Calculated properties

At the ωB97M-V//ωB97X-D3(BJ) level, the gas-phase dissociative ionization e⁻ + SiPh → Si⁺ + Ph + 2 e⁻ (remark: not checked against measurements) shows a thermochemical threshold energy at 0 K of 11.48 eV.

According to rev-vdW-DF2//r²SCAN+rVV10, the reaction SiMe3(NMe2) → SiMe3* + NMe2* (SiMe3(NMe2) = (dimethylamino)trimethylsilane) on clean (111) surface of iridium (1.02 nm² supercell) (remark: not checked against measurements; a structure isn't fully relaxed) has a reaction energy (from the separated reactants to the adsorbed products, with the surface annealed) of -1.41 eV.

At the r²SCAN on HSE06 geometries level, Ga_Ti in rutile titanium(IV) oxide [P42/mnm, no. 136] (charge 0, spin 1/2, about C1 symmetry, nucleus: O with 3 Ti at 1.93 to 2.02 Å, 2.75 Å from the atom with the most spin, mean of 2 alike) shows a quadrupole coupling eQVzz/h of ¹⁷O of 1.40 MHz and a net spin on the atom (in its Voronoi cell) of 0.035 electrons.

According to ωB97M-V without VV10//ωB97X-D3(BJ), gaseous TaF(OH) (name: fluoro(hydroxo)tantalum) (remark: a ground state's spin is unsure) has a dipole moment of 2.69 D.

According to LC-ωPBE-D3(BJ)/SMD//B3LYP-D4, the cleavage of the Si–Si bond in the Si cluster model Si(SiH3)F2-SiH3 by HCl in water (3 additional explicit water molecules, 1 M preassociated etchant, associative pathway) (remark: this method missed its lab check) has a Gibbs energy barrier at 25 °C (largest rise from the reactants or any minimum reached first) of 125.2 kJ/mol and a log10 of the Eyring rate per bond in s⁻¹ (25 °C, 1 mol/L of preassociated etchant) of -9.1.

According to r²SCAN-D4//ωB97X-D3(BJ), the gas-phase dissociation SOF → SF + O (remark: not checked against measurements) has a bond dissociation energy at 0 K of 5.61 eV.

At the ωB97M-V//ωB97X-D3(BJ) level, electron ionization of gaseous TiCl4(CO) with neutral loss of TiCl4 to leave CO⁺ and 2 free electrons (remark: not checked against measurements) shows a thermochemical threshold energy at 0 K of 14.20 eV.

At the PBEsol on r²SCAN geometries level, molybdenum in place of an tantalum atom in amorphous Ta50N32O18 (site average) (remark: not checked against measurements; a learned potential made the glass; the electronic state varies in some hops; some hops differ from the host atom's; sites were chosen for an easy hop of the host's atom) shows an activation energy of the vacancy hop relative to Ta's own (barrier difference less binding) of 0.36 eV.